Simulation summary

compound	symmetry	functional	direction-averaged linear CTE at 300 K (MLIP) [ppm/°C]	average linear CTE (300–1000 K, MLIP) [ppm/°C]	average Grüneisen parameter at 300 K from a machine-learning potential	α_V K_T (300 K, ML potential) [MPa/K]
Tl2In2Se3	P21/c	a learned potential, quasi-harmonic to first order, on a structure that the potential relaxed and DFT didn't	16.6	16.9	1.07	1.49